Calculated properties

Crystal, Space group, Case, Functional, Remark, Result
amorphous InGaZnO4, -, "24 Zn atoms, defect-free, quenched sample 7", LAK on r2SCAN geometries, such values missed their lab check; a learned potential made the glass, "avg. ⁶⁷Zn QCC magnitude (C_Q, all sites) 21.5 MHz; average absolute nuclear quadrupole coupling constant (C_Q) of ⁶⁷Zn for the 17 sites with 4-fold oxygen coordination 22.0 MHz; average absolute nuclear quadrupole coupling constant (C_Q) of ⁶⁷Zn for the 5 sites with 5-fold oxygen coordination 20.2 MHz"
the gas-phase reaction Ca(dmamp)2 → Ca(dmamp) + dmamp, -, dmamp: 1-dimethylamino-2-methyl-2-propoxo, a collision-limit estimate on r2SCAN-D4//PBE0-D3(BJ), not checked against measurements, "log10(k∞,max/s⁻¹) at 200 °C -25.0; log10(k∞,max/s⁻¹) at 300 °C -17.0; log10(k∞,max/s⁻¹) at 400 °C -11.3"
the reaction CH3CH2CH* → CH3CH2C* + H* on Ni-terminated δ-Ni2Si(100) (axes b < a < c), -, -, harmonic transition-state theory on r2SCAN+rVV10//rev-vdW-DF2, the same calculation in rev-vdW-DF2 missed its lab check on barriers, "200 °C forward rate constant, log10(k/s⁻¹) 7.3; 300 °C forward rate constant, log10(k/s⁻¹) 8.3; 400 °C forward rate constant, log10(k/s⁻¹) 9.0; log10(k_rev/s⁻¹) at 300 °C, per site at unit coverages 7.7"
β-carborundum, -, "Fe dopant on a C site (FeC), charge +1, 1 unpaired electron, Fe relaxed off the site, like an interstitial beside a vacancy, no free-carrier scattering, 1e20 defects/cm³", HSE06 (partly with r2SCAN force constants) + T-matrix and Boltzmann transport, "the same calculation in r2SCAN missed its lab check on dopants that give free carriers; the defect's scattering is probably a little low; leaves out scattering by the defect's spin or reorientation; from a small supercell, whose images affect the defect strongly", ⟨τph-def⁻¹⟩ at 2 THz (IFC perturbation only) 0.58 ns⁻¹; ⟨τph-def⁻¹⟩ at 3 THz (IFC perturbation only) 4.1 ns⁻¹; ⟨τph-def⁻¹⟩ at 4 THz (IFC perturbation only) 24 ns⁻¹; ⟨τph-def⁻¹⟩ at 6 THz (IFC perturbation only) 250 ns⁻¹; ⟨τph-def⁻¹⟩ at 8 THz (IFC perturbation only) 160 ns⁻¹; ⟨τph-def⁻¹⟩ at 12 THz (IFC perturbation only) 140 ns⁻¹
gas-phase dissociation Nb(vinyl)Cl4 → NbCl4 + C2H3, -, -, PBE0-D3(BJ)//ωB97X-D3(BJ), not checked against measurements, ΔE_diss(0 K) 1.97 eV
quartz (silicon(IV) oxide), "P3_221, #154", "Ir interstitial defect (Ir_i), net spin 0 μB at charge -1 and 1 μB at charge -2, in a metastable form at charge -2", r2SCAN, one vibration describes it poorly; one charge would lose its carrier to a band; from an extrapolated curve; such values missed their lab check, "Huang-Rhys parameter for charge state -2, from the relaxed geometry of charge state -1 100"
a-SiO2-coated a-InGaZnO4 (model structure 2), -, "model's only O atom bonded to one Ga, one Si and one Zn in the amorphous SiO2 in a stack", PBEsol on HSE06 geometries, atoms' shifts narrowly missed their lab check; one small model of the interface; includes this model's interface dipole, O 1s initial-state CLS with respect to the average line position in the a-InGaZnO4 interior -0.55 eV
gaseous WCl(OH), -, name: chloro(hydroxo)tungsten, ωB97M-V//ωB97X-D3(BJ), a ground state's spin is unsure, ground-state spin multiplicity (2S + 1) 3
baddeleyite (zirconium(IV) oxide), -, "Os dopant on a Zr site (OsZr), net spin 1 μB at charge -3 and 0 μB at charge -4, in a metastable form at charge -4", DD-r2SCAN, one charge is never the lowest (negative U); it has rearranged away from the named sites; such values missed their lab check, vertical absorption energy for exciting an electron from the defect at charge -4 to the conduction band 1.17 eV
aluminium (Al), "Fm-3m, #225", "(111) cleavage through a layer of substitutional Nb on Al sites, 3.63 Nb per nm² or 1 per 4 primitive cells of the plane, neutral cell, cut between atomic planes 2.30 Å apart", r2SCAN, -, unrelaxed separation energy at an opening displacement of 0.25 Å 0.160 J/m²; unrelaxed separation energy at an opening displacement of 0.45 Å 0.436 J/m²; unrelaxed separation energy at an opening displacement of 0.52 Å 0.543 J/m²; unrelaxed separation energy at an opening displacement of 0.65 Å 0.741 J/m²; unrelaxed separation energy at an opening displacement of 0.9 Å 1.084 J/m²; unrelaxed separation energy at an opening displacement of 1.4 Å 1.576 J/m²
monoclinic diarsenic triselenide, -, "B dopant on an As site (BAs), on the 4e site with 3 Se neighbours at a mean 2.42 Å", DD-RSH-CAM, a further charge may be stable; a charge may not be stable, max. stable charge state q 0.00 e
O transport along the (10-13)/[1-210] symmetric tilt grain boundary in hexagonal close-packed Ru, -, -, PBEsol, the same calculation in r2SCAN missed its lab check, interstitial O Em ∥ [1-210] 0.61 eV; interstitial O Em ∥ [30-3-2] 2.09 eV
the reaction CH2NH* → CH2* + NH* on Si-terminated Mo3Si(110), -, -, rev-vdW-DF2, not checked against measurements, "surface reaction energy ΔE, each adsorbate in its own cell -0.20 eV"
CoSi2, Fm-3m, "slip by 1/2[1-10] on (111), between atomic planes 1.49 Å apart, under 2% compressive biaxial strain in the plane", PBEsol on r2SCAN geometries, not checked against measurements, γ_usf with in-plane atomic positions held fixed and relaxation along the plane normal 2200 mJ/m²
the gas-phase dissociative electron attachment e⁻ + tBuBr → tBu⁻ + Br, -, parent molecule: tert-butyl bromide, ωB97M-V//ωB97X-D3(BJ), not checked against measurements, thermochemical threshold at 0 K 3.03 eV
amorphous In-Ga-Zn oxide (In:Ga:Zn = 5:1:3), -, "O atom (of a hydroxyl; neighbours In at 2.18 Å (which has 6 O), In at 2.20 Å (5 O), Zn at 2.33 Å (5 O); H at 0.983 Å; 0.98 Å from the defect) at interstitial H (charge +1; as a hydroxyl; nearest metals In at 2.5 Å, In at 2.7 Å, Zn at 2.8 Å, In at 2.9 Å and In at 3.0 Å)", LAK ΔSCF on r2SCAN geometries, "a learned potential made the glass; without the cell's charged background, about 0.2 eV higher per unit of positive charge", ΔBE(O 1s) relative to the O mean in the defect-free film 1.85 eV
bare AlN(000-1)-2×2 surface with Al adatoms, -, "reaction H2(g) → H* + H* (dissociative adsorption; H goes to the Al adatom and H to the N rest atom) at an adatom and the nearest rest atom (bare Al and bare N), 1.00 nm² cell", r2SCAN+rVV10, not checked against measurements, E_ads before reaction (negative = bound) -0.20 eV; E_rxn (product vs. separated reactants) -2.57 eV
"indium zinc oxide (amorphous, 2 In per 1 Zn)", -, "In atom (neighbours O at 2.07, 2.07, 2.20, 2.23, 2.35 and 2.38 Å; nearest metal Zn at 3.21 Å; 2.74 Å from the defect) at interstitial H (charge +1; as a hydroxyl; nearest metals In at 2.6 Å, Zn at 2.6 Å, In at 2.7 Å, In at 3.1 Å and In at 3.2 Å)", LAK ΔSCF on r2SCAN geometries, "not checked against measurements; a learned potential made the glass; includes a lasting rearrangement of the glass; without the cell's charged background, about 0.2 eV higher per unit of positive charge", ΔBE(In 3d) relative to the In mean in the defect-free film -0.04 eV
gaseous AlH2Br, -, name: bromodihydridoaluminium, ωB97M-V without VV10//ωB97X-D3(BJ), -, dipole moment μ 1.21 D
InGaZnO4 (R3m) with Ca on 6.25% of the Zn sites (7.7×10²⁰ cm⁻³), -, "crystal with Ga and Zn in separate layers, periodic array of neutral dopants, at the undoped r2SCAN lattice, no spin-orbit coupling", LAK on r2SCAN geometries, not checked against measurements, host-band free-carrier count per dopant 0.00
gas-phase reaction Te(iPr)2 + HF → Te(iPr)F + C3H8, -, -, ωB97M(2)//PBE0-D3(BJ), not checked against measurements; the barrier from the reactants' complex may be much higher, single-step enthalpy barrier at 298 K from separated reactants 216.6 kJ mol⁻¹
gas-phase reaction cyclo[CH(SiI3)CHCHCHCH] → cyclo[C(SiI2)CHCHCHCH] + HI, -, -, PBE0-D3(BJ), not checked against measurements, "ΔH_rxn at 298 K 264.7 kJ mol⁻¹; ΔS_rxn (298 K, 1 bar) 157 J/(mol K)"
bare W(110), -, "B atom (bonded to 4 H and B, and to 2 W of the surface) of intact adsorbed B2H6, coverage 0.88 per nm²", r2SCAN+rVV10, "partly dissociated, with a bond stretched by over 18%; at best metastable, as a reacted form is lower", B-H bond length (min) 1.38 Å; longest B–H bond 1.43 Å; B–B bond length 1.80 Å; B(adsorbate)-W(surface) bond distance 2.32 Å; perpendicular height above the outermost heavy atom of the adsorbate-free substrate 1.9 Å
a-HfO2 with an OH site density of 6.7 sites/nm², -, "reaction O-H* + Hf(MeCp)2Me(OMe) → O-Hf(MeCp)2(OMe)* + CH4 (Hf(MeCp)2Me(OMe) = methoxo(methyl)bis(methylcyclopentadienyl)hafnium) at a full inhibitor layer of trimethoxy(propyl)silane (bound by Si(nPr)(OMe)3 + H* → SiC5H13O2* + CH4O; 2.5 per nm²), less one molecule per cell,, 1.19 nm² cell, gas at 10 Pa", transition-state theory on r2SCAN+rVV10, not checked against measurements; a spectator ligand has slipped on or left its metal; one patch of a glass that a learned potential made; with estimated vibrations, "common logarithm of the net per-site reaction rate in s⁻¹ at 150 °C, competition from other reactions ignored -15.9; common logarithm of the net per-site reaction rate in s⁻¹ at 250 °C, competition from other reactions ignored -13.8; common logarithm of the net per-site reaction rate in s⁻¹ at 350 °C, competition from other reactions ignored -12.4"
clean Pt(111) surface after uptake of 5.0 Cl atoms/nm², -, 0.80 nm² cell, rev-vdW-DF2//r2SCAN+rVV10, r2SCAN+rVV10 missed its lab check on level shifts; r2SCAN+rVV10's magnetism here may be an artefact, φ 5.64 eV; work function shift with respect to the unmodified surface -0.28 eV
gas-phase dissociative electron attachment e⁻ + MoCl(NCMe) → Mo(NCMe)⁻ + Cl, -, NCMe: acetonitrile, CCSD(T)//ωB97X-D3(BJ), not checked against measurements; a ground state's spin is unsure, thermochemical threshold at 0 K 3.81 eV
gaseous AlH(CH3CH(CH3)O)(CH3), -, -, ωB97X-D3(BJ), -, μ 0.26 D
"bare NiSi (010) substrate (Pnma axes, b < a, c)", -, "surface Si atom (bonded to H, 4 Ni and Si; 0.1 Å above the adsorbate-free surface's top heavy atom) beside reacted SiH3 (split into SiH2 (on Ni and Si) and H (on Si)), coverage 0.89 per nm²", RPBE ΔSCF on r2SCAN+rVV10 geometries, "its lab check passed, but had no case like this; the thin slab distorts; the surface is metastable, as it has a lower form; other products may be lower", "Si 2p3/2 binding energy (referenced to the Fermi level, calibrated to one measured line) 99.20 eV; Si 2p3/2 relative binding energy (substrate line set to zero) -0.48 eV"
"2-atom Ag nanocluster on the CH3-capped Si(111) surface, one CH3 per top Si atom", -, unreacted with the surface, PBEsol, "the same calculation in r2SCAN+rVV10 missed its lab check; may include a change of the surface itself; the flat form may be barely stable, or a saddle", energy of the heaped or upright form less the flat-lying form -0.20 eV
the aqueous cleavage of the Ge-H bond of Ge(SiH3)(OH)2-H (a cluster model of SiGe) by F⁻, -, "3 further explicit waters, etchant at 1 mol/L, associative path", LC-ωPBE-D3(BJ)/SMD//B3LYP-D4, "this method missed its lab check; no saddle was found, so a constrained structure stands in for it; in ωB97M-V/SMD it lies below a neighboring minimum, so is no barrier from that side", "Gibbs energy at 25 °C of the second transition state, where the germanium–hydrogen bond breaks, referenced to infinitely separated reactants 135.9 kJ mol⁻¹"
outward diffusion of H at the Ru/Si-terminated CsCl-type RuSi(110) surface, -, "the most weakly bound atom of an adsorbed layer of 9.6 H atoms/nm² (7 per cell), with the others left on the surface, from its most stable site up to 2.15 Å deep to that on the surface, no tunneling", r2SCAN+rVV10 + harmonic transition-state theory on rescaled rev-vdW-DF2 geometries and vibrations, not checked against measurements, log₁₀ rate constant (s⁻¹) at 200 °C 13.0; log₁₀ rate constant (s⁻¹) at 300 °C 13.1; log₁₀ rate constant (s⁻¹) at 400 °C 13.1
oxygen vacancy (V_O) close to the interface between amorphous Al2O3 and amorphous InGa3Zn2O8, -, "1.7 Å into the amorphous InGa3Zn2O8 from interface 2, total charge +1, reaction: H in the O vacancy → the vacancy + H on a nearby anion", HSE06, one path at one site in one model; an end point may not be fully relaxed; the path dips below its end; not checked against measurements, reverse energy barrier 1.59 eV; reaction energy (negative = exothermic) 0.16 eV